Within harmonic transition-state theory on RPBE//rev-vdW-DF2, the reaction Rh(acac)(cod)* → Rh(acac)* + cod* on Rh(111) precovered with 0.6 acac per nm² (1.57 nm² cell, acac: acetylacetonate, cod: 1,5-cyclooctadiene) (remark: DFT didn't follow the whole path; may be too fast, as any rise to the separated fragments isn't counted; the reactant is unbound in this method, so this means little) is found to have a log10 of the forward rate constant in s⁻¹ (200 °C) of -3.8, a log10 of the forward rate constant in s⁻¹ (300 °C) of -0.5 and a log10 of the forward rate constant in s⁻¹ (400 °C) of 1.8.